Calculated properties

cubic Cr$_{23}$C$_{6}$ [#225]
functional: r2SCAN
Cr–C nearest-neighbor distance: 2.13 Å
closest Cr–Cr contact distance: 2.42 Å

Sr2EuSbO6 [P21/c]
functional: r2SCAN
Sb–O nearest-neighbor distance: 1.99 Å
Eu–O nearest-neighbor distance: 2.28 Å
Sr–O nearest-neighbor distance: 2.53 Å

Ca2MgFeSi4O12 [C2]
functional: r2SCAN+U
Si–O nearest-neighbor distance: 1.59 Å
Mg–O nearest-neighbor distance: 2.06 Å
Fe–O nearest-neighbor distance: 2.08 Å
Ca–O nearest-neighbor distance: 2.33 Å

Ruddlesden–Popper NaLaTiO$_{4}$
functional: r2SCAN
Ti–O nearest-neighbor distance: 1.74 Å
Na–O nearest-neighbor distance: 2.28 Å
La–O nearest-neighbor distance: 2.38 Å

orthorhombic EuAl$_{2}$Se$_{4}$ [#66]
functional: r2SCAN+rVV10
Al–Se nearest-neighbor distance: 2.38 Å
Eu–Se nearest-neighbor distance: 3.20 Å

tetragonal CuGa$_{5}$S$_{8}$ [#111]
functional: r2SCAN
Ga–S nearest-neighbor distance: 2.25 Å
Cu–S nearest-neighbor distance: 2.29 Å

benitoite-type KMgP$_{3}$O$_{9}$
functional: r2SCAN
P–O nearest-neighbor distance: 1.49 Å
Mg–O nearest-neighbor distance: 2.07 Å
K–O nearest-neighbor distance: 2.78 Å

orthorhombic Ca$_{3}$WN$_{4}$ [#31]
functional: r2SCAN
W–N nearest-neighbor distance: 1.83 Å
Ca–N nearest-neighbor distance: 2.26 Å

tetragonal SmBi$_{2}$O$_{4}$Cl [#123]
functional: r2SCAN
Bi–O nearest-neighbor distance: 2.23 Å
Sm–O nearest-neighbor distance: 2.42 Å
Bi–Cl nearest-neighbor distance: 3.40 Å

tetragonal HfZrGe$_{2}$O$_{8}$ [#119]
functional: r2SCAN
Ge–O nearest-neighbor distance: 1.74 Å
Hf–O nearest-neighbor distance: 2.12 Å
Zr–O nearest-neighbor distance: 2.13 Å

weberite-type Ag$_{2}$MgGaF$_{7}$
functional: r2SCAN
Ga–F nearest-neighbor distance: 1.88 Å
Mg–F nearest-neighbor distance: 1.96 Å
Ag–F nearest-neighbor distance: 2.36 Å

orthorhombic CoFeTa$_{4}$O$_{12}$ [#65]
functional: r2SCAN+U
Ta–O nearest-neighbor distance: 1.97 Å
Fe–O nearest-neighbor distance: 2.09 Å
Co–O nearest-neighbor distance: 2.10 Å